DFT results

At the PBEsol level, ordered AlP0.25As0.75 (space group Amm2) (remark: doubtful) shows an average electronic part of the relative permittivity of 9.219, a mean phonon thermal conductivity κph at a temperature of 300 K of 44.81 W/mK, a Tr(κL)/3 at 300 K with zero isotopic mass variance of 44.81 W/mK and a direction-averaged n(0) of 3.036.
According to r²SCAN, CdNa2SSe (space group Cm) has an average electronic part of the relative permittivity of 4.917 and a direction-averaged n(0) of 2.217.
According to r2SCAN+D3(BJ), ordered In2S2Te0.5Se0.5 (space group Imm2) has an average electronic part of the relative permittivity of 5.114 and a direction-averaged n(0) of 2.261.
At the HLE16 level, ZnZrF6 (space group R-3) (-1.6% uniaxial strain along [0001]) shows an average electronic part of the relative permittivity of 1.927, a direction-averaged n(0) of 1.388 and an optical birefringence (extraordinary minus ordinary) of -0.005.
According to r²SCAN, Bi3SbSi2O10 (space group P1) has an average electronic part of the relative permittivity of 4.442 and a direction-averaged n(0) of 2.108.
According to PBEsol, ordered Ba0.2Sr0.4Ca0.4O (space group C2/m) has an average electronic part of the relative permittivity of 4.004 and a direction-averaged n(0) of 2.001.
According to PBEsol, Li2SrSnTeSe3 (space group Cm) (remark: doubtful) has an average electronic part of the relative permittivity of 6.990 and a direction-averaged n(0) of 2.644.
According to r²SCAN, AgNa3Br3I (space group Cm) has an average electronic part of the relative permittivity of 2.651 and a direction-averaged n(0) of 1.628.
At the PBEsol+D3(BJ) level, BaHOCl (space group P6_3mc) (in the BaHOBr lattice) shows an average electronic part of the relative permittivity of 2.703, a direction-averaged n(0) of 1.644 and an optical birefringence (extraordinary minus ordinary) of -0.035.
According to PBEsol, Ti2Ge5C7 (space group R3m) (-2.4% biaxial strain in the (0001) plane) (remark: doubtful) has an average electronic part of the relative permittivity of 11.16 and a direction-averaged n(0) of 3.341.
According to PBEsol, AlLaS2 (space group P2_1/m) (remark: doubtful) has an average electronic part of the relative permittivity of 13.42 and a direction-averaged n(0) of 3.663.
At the PBEsol level, Zn3CaSeTe3 (space group R3m) (at 2 GPa) shows an average electronic part of the relative permittivity of 7.479 and a direction-averaged n(0) of 2.735.
According to AK13, LiBC4N4 (space group P-43m) has an average electronic part of the relative permittivity of 2.027, a direction-averaged n(0) of 1.424 and an optical birefringence (extraordinary minus ordinary) of 0.000.
At the r2SCAN+D3(BJ) level, Sr2GeSe4 (space group P2_1/m) (in the Sr2GeS4 lattice) shows an average electronic part of the relative permittivity of 5.999 and a direction-averaged n(0) of 2.449.
According to r²SCAN, TaSbO5 (space group P4/n) has an average electronic part of the relative permittivity of 4.343, a direction-averaged n(0) of 2.084 and an optical birefringence (extraordinary minus ordinary) of 0.019.
At the PBEsol level, Ga2Te5 (space group I4/m) (remark: doubtful) shows an average electronic part of the relative permittivity of 17.40 and a direction-averaged n(0) of 4.171.
According to PBEsol, ordered SrTe0.8Se0.2 (space group C2/m) has an average electronic part of the relative permittivity of 6.087 and a direction-averaged n(0) of 2.467.
According to r²SCAN, ordered Na0.5Li0.5BeBi (space group P-3m1) (remark: doubtful) has an average electronic part of the relative permittivity of 11.66 and a direction-averaged n(0) of 3.415.
According to r²SCAN, K2ScInCl6 (space group R-3) has an average electronic part of the relative permittivity of 3.072, a direction-averaged n(0) of 1.753 and an optical birefringence (extraordinary minus ordinary) of -0.031.
At the BLYP level, SrO3 (space group Aea2) ([100]–[010] shear strain: +1.5%) shows an average electronic part of the relative permittivity of 2.985 and a direction-averaged n(0) of 1.728.
At the EV93 level, HgZn3Se4 (space group P-43m) (remark: doubtful) shows an average electronic part of the relative permittivity of 7.304 and a direction-averaged n(0) of 2.703.
According to PBEsol, MgLuNO (space group P4/mmm) (remark: doubtful) has an average electronic part of the relative permittivity of 8.482 and a direction-averaged n(0) of 2.913.
According to r²SCAN, TlKSeS (space group Ima2) has an average electronic part of the relative permittivity of 5.990 and a direction-averaged n(0) of 2.447.
At the r²SCAN level, ordered In0.25Ga0.75P (space group Pmm2) shows an average electronic part of the relative permittivity of 9.519 and a direction-averaged n(0) of 3.085.
According to PBEsol, Zn3CaS2Se2 (space group R3m) (remark: doubtful) has an average electronic part of the relative permittivity of 6.119 and a direction-averaged n(0) of 2.474.
According to PBEsol, Y3LaO6 (space group Cm) has an average electronic part of the relative permittivity of 4.623 and a direction-averaged n(0) of 2.150.
According to PBEsol, HfGaInMgO6 (space group R3) has an average electronic part of the relative permittivity of 4.438, a direction-averaged n(0) of 2.107 and an optical birefringence (extraordinary minus ordinary) of -0.054.
At the PBEsol level, ordered Mg0.25Cd0.25Zn0.5Se (space group P-42m) (remark: doubtful) shows an average electronic part of the relative permittivity of 6.743 and a direction-averaged n(0) of 2.597.
According to LDA, CsPbTlCl6 (space group P312) has an average electronic part of the relative permittivity of 3.062 and a direction-averaged n(0) of 1.750.
According to PBEsol, YAuS2 (space group C2/m) has an average electronic part of the relative permittivity of 6.415 and a direction-averaged n(0) of 2.533.
At the r²SCAN level, InGa2AlAs4 (space group R3m) (on the lattice of InGa2AlP4) (remark: doubtful) shows an average electronic part of the relative permittivity of 9.843 and a direction-averaged n(0) of 3.137.
At the r2SCAN+D4 level, MgCu2SiS4 (space group Pmn21) shows an average electronic part of the relative permittivity of 6.020 and a direction-averaged n(0) of 2.454.